## tetragonal MgHf₄Rh₅ (space group P4/mmm)
DFT (r2SCAN) results
field gradient Vzz (Mg): -0.07 ×10²¹ V/m²
field gradient's asymmetry (Mg): 0.00
quadrupole coupling size (Mg): 0.321 MHz
highest NQR line (Mg): 0.096 MHz

## NaPu2F8 (space group P-1)
DFT (r2SCAN) results
magnetic moment: 0.82 μB per atom